According to r2SCAN+rVV10, Ba₃TiO₅ (I4/mcm, tetragonal) has an ω_max(Γ) without LO-TO splitting of 775 cm^-1.
At the r2SCAN meta-GGA level, BaVO3F (Pnma) shows an ω_max(Γ) without LO-TO splitting of 950 cm^-1, a position of the strongest Raman peak between 120 and 400 cm⁻¹ of 290 cm^-1, a differential Raman cross-section per unit volume of the most intense peak between 120 and 400 cm⁻¹ of 269.8 10⁻⁹ per cm and steradian, a total Raman efficiency S_tot in the 120–400 cm⁻¹ window without LO lines of 987.6 10⁻⁹ per cm and steradian and a fraction of the full spectrum's integrated Raman intensity due to the strongest line from 120 to 400 cm⁻¹ of 6 %.
At the r2SCAN meta-GGA level, TaH₂ (tantalum dihydride) (P6₃mc, hexagonal) shows an ω_max(Γ) without LO-TO splitting of 1571 cm^-1, a frequency of the lowest-lying optical mode of 106 cm^-1 and a ν(H) with the other atoms fixed of 1262 cm^-1.
According to r2SCAN+rVV10, α-lithium ditellurite has an ω_max(Γ) without LO-TO splitting of 787 cm^-1, a position of the strongest Raman peak between 120 and 400 cm⁻¹ of 335 cm^-1, a differential Raman cross-section per unit volume of the most intense peak between 120 and 400 cm⁻¹ of 101.7 10⁻⁹ per cm and steradian, a total Raman efficiency S_tot in the 120–400 cm⁻¹ window without LO lines of 454.9 10⁻⁹ per cm and steradian and a fraction of the full spectrum's integrated Raman intensity due to the strongest line from 120 to 400 cm⁻¹ of 8 %.
At the r2SCAN meta-GGA level, KIn(SeO₃)₂ (P-3, trigonal) shows an ω_max(Γ) without LO-TO splitting of 877 cm^-1, a position of the strongest Raman peak between 120 and 400 cm⁻¹ of 254 cm^-1, a differential Raman cross-section per unit volume of the most intense peak between 120 and 400 cm⁻¹ of 160.6 10⁻⁹ per cm and steradian, a total Raman efficiency S_tot in the 120–400 cm⁻¹ window without LO lines of 245.5 10⁻⁹ per cm and steradian and a fraction of the full spectrum's integrated Raman intensity due to the strongest line from 120 to 400 cm⁻¹ of 30 %.
According to r2SCAN meta-GGA, Cs₂TiF₆ (cesium hexafluorotitanate) (P-3m1, trigonal) has an ω_max(Γ) without LO-TO splitting of 589 cm^-1, a position of the strongest Raman peak between 120 and 400 cm⁻¹ of 279 cm^-1, a differential Raman cross-section per unit volume of the most intense peak between 120 and 400 cm⁻¹ of 35.3 10⁻⁹ per cm and steradian, a total Raman efficiency S_tot in the 120–400 cm⁻¹ window without LO lines of 46.1 10⁻⁹ per cm and steradian and a fraction of the full spectrum's integrated Raman intensity due to the strongest line from 120 to 400 cm⁻¹ of 29 %.
At the r2SCAN meta-GGA level, VSiP (P4/nmm, tetragonal) shows an ω_max(Γ) without LO-TO splitting of 543 cm^-1, a frequency of the lowest-lying optical mode of 146 cm^-1 and an RMS phonon frequency of 308 cm^-1.
According to r2SCAN+rVV10, Cs₂AgGaF₆ (C2/m, monoclinic) has an ω_max(Γ) without LO-TO splitting of 557 cm^-1, a frequency ω of the phonon with the highest Raman intensity of 557 cm^-1, a Raman efficiency of the most intense line above 50 cm⁻¹ of 18.0 10⁻⁹ per cm and steradian, a total Raman efficiency S_tot for shifts above 50 cm⁻¹ without LO lines of 42.8 10⁻⁹ per cm and steradian and a fraction of the total integrated Raman intensity in the strongest peak of 42 %.
According to r2SCAN meta-GGA, Rb₂SrP₂O₇ (C2/c, monoclinic) has an ω_max(Γ) without LO-TO splitting of 1138 cm^-1, a differential Raman cross-section per unit volume of the most intense peak between 120 and 400 cm⁻¹ of 6.6 10⁻⁹ per cm and steradian, a total Raman efficiency S_tot in the 120–400 cm⁻¹ window without LO lines of 17.1 10⁻⁹ per cm and steradian and a fraction of the full spectrum's integrated Raman intensity due to the strongest line from 120 to 400 cm⁻¹ of 6 %.
At the r2SCAN meta-GGA level, cristobalite-type BPO4 (I-4) shows an ω_max(Γ) without LO-TO splitting of 1128 cm^-1, a frequency ω of the phonon with the highest Raman intensity of 483 cm^-1, a Raman efficiency of the most intense line above 50 cm⁻¹ of 63.7 10⁻⁹ per cm and steradian, a total Raman efficiency S_tot for shifts above 50 cm⁻¹ without LO lines of 107.4 10⁻⁹ per cm and steradian and an integrated intensity of the strongest Raman peak relative to the total above 50 cm⁻¹ (LO modes excluded) of 59 %.
According to r2SCAN+rVV10, BaPbCl₂F₂ (P4mm, tetragonal) has an ω_max(Γ) without LO-TO splitting of 296 cm^-1, a position of the strongest Raman peak between 120 and 400 cm⁻¹ of 169 cm^-1, a differential Raman cross-section per unit volume of the most intense peak between 120 and 400 cm⁻¹ of 57.4 10⁻⁹ per cm and steradian, a total Raman efficiency S_tot in the 120–400 cm⁻¹ window without LO lines of 151.2 10⁻⁹ per cm and steradian and a fraction of the full spectrum's integrated Raman intensity due to the strongest line from 120 to 400 cm⁻¹ of 28 %.
According to r2SCAN+rVV10, K₂AgCoF₆ (R-3, rhombohedral) has an ω_max(Γ) without LO-TO splitting of 558 cm^-1, a frequency ω of the phonon with the highest Raman intensity of 530 cm^-1, a Raman efficiency of the most intense line above 50 cm⁻¹ of 6720.9 10⁻⁹ per cm and steradian, a total Raman efficiency S_tot for shifts above 50 cm⁻¹ without LO lines of 10502.0 10⁻⁹ per cm and steradian and an integrated intensity of the strongest Raman peak relative to the total above 50 cm⁻¹ (LO modes excluded) of 64 %.